First-principles data

| Compound | Space group | Theory | net magnetic moment μ [Bohr magnetons per atom] |
|---|---|---|---|
| orthorhombic tetraindium tritelluride | Pnnm | r²SCAN+rVV10 | 0.0 |
| orthorhombic Fr2PoO3 | Pnma | r2SCAN meta-GGA | 0.0 |
| double perovskite Cs2BiAuBr6 | - | r²SCAN+rVV10 | 0.0 |
| Mg2B2O | R-3m | r2SCAN meta-GGA | 0.0 |
| hexagonal Li5Ni3N3 | P-62m | DFT (PBE) | 0.0 |
| monoclinic AlWO4 | C2/m | r2SCAN meta-GGA | 0.0 |
| triclinic Ba2PbO3 | P-1 | r²SCAN+rVV10 | 0.0 |
| trigonal Ba3P6O6N8 | P-3 | HSE06 hybrid DFT | 0.0 |
| monoclinic Pb(SCN)Cl | C2/m | r2SCAN meta-GGA | 0.0 |
| tetragonal CaPd2B2C | I4/mmm | r2SCAN meta-GGA | 0.0 |
| RbCaAs | P4/nmm | r²SCAN+rVV10 | 0.0 |
| triclinic Sr3OI3Cl | P-1 | r²SCAN+rVV10 | 0.0 |